crystal, case, method, remark, result
adsorbate-free Pt(111), "one impact of a neutral 4 eV Xe atom, impact at 45° to the surface normal on a slab at 0 K, incoming line at perpendicular distances of 1.59 and 1.69 Å from two uppermost Pt atoms", r²SCAN molecular dynamics, "one trajectory, not a mean", kinetic energy of the atoms remaining in or on the target in the last MD frame (473 fs) 0.46 eV; ΔE_pot at end of run (473 fs) 0.78 eV; energy lost to the surrounding solid (modeled as damping) by the end of the simulation at 473 fs 0.41 eV
(0001) surface of graphite, "one impact of a neutral 42 eV Ar atom, incident along the normal, aimed at a point 0.1 Å from the highest C atom, on a line that passes 0.10 Å from C at the top and 1.36 Å from C at the top, slab at 0 K", r²SCAN molecular dynamics, "one trajectory, not a mean", kinetic energy of the atoms remaining in or on the target in the last MD frame (160 fs) 16.36 eV; ΔE_pot at end of run (160 fs) 11.24 eV; energy lost to the surrounding solid (modeled as damping) by the end of the simulation at 160 fs 5.49 eV